DFT results

[PBEsol+DMFT] Fe3Zr2Si (No. 194), (10-10) surface, 8.5-Å-thick slab: largest long-lived d-shell local moment in the paramagnetic state = 2.134 μ_B, max. d-shell μ_inst = 2.474 μ_B
[PBEsol+DMFT] CuAg2NiO4 (No. 10): largest long-lived d-shell local moment in the paramagnetic state = 1.763 μ_B, max. d-shell μ_inst = 1.826 μ_B
[PBEsol+DMFT] RuMn3S6 (R-3) (remark: not the ground state): largest long-lived d-shell local moment in the paramagnetic state = 2.636 μ_B, max. d-shell μ_inst = 2.997 μ_B
[PBEsol+DMFT] Bi2FeAlO6 (R-3), Co substituting for Fe, 1 in 4 (remark: not the ground state): largest long-lived d-shell local moment in the paramagnetic state = 4.718 μ_B, max. d-shell μ_inst = 4.744 μ_B
[PBEsol+DMFT] Mo4N3 (No. 44), O substituting for N (O_{N}) (site 2 of 2), 16.7% O substitution: largest long-lived d-shell local moment in the paramagnetic state = 0.099 μ_B, max. d-shell μ_inst = 1.720 μ_B
[PBEsol+DMFT] Pd3Mn (No. 194), neutral Mn vacancy (V_{Mn}), supercell of 24 atoms: largest long-lived d-shell local moment in the paramagnetic state = 4.149 μ_B, max. d-shell μ_inst = 4.223 μ_B
[PBEsol+DMFT] MoCoP2 (No. 194): largest long-lived d-shell local moment in the paramagnetic state = 0.090 μ_B, max. d-shell μ_inst = 1.725 μ_B, ratio of the quasiparticle effective mass to the band mass = 1.167
[PBEsol+DMFT] CoScBN (No. 129): largest long-lived d-shell local moment in the paramagnetic state = 0.123 μ_B, max. d-shell μ_inst = 1.407 μ_B